Q: What does DFT-r2SCAN give for C at the Σ5 (210)[001] symmetric tilt grain boundary in fcc Rh (interstitial solute, 3.1×10¹⁴ atoms/cm²)?
A: The nearest-neighbor C-Rh distance (shortest) is 2.00 Å, the Bader charge on the carbon solute is -0.58 e and the additional expansion perpendicular to the boundary plane vs. the clean boundary is 0.15 Å.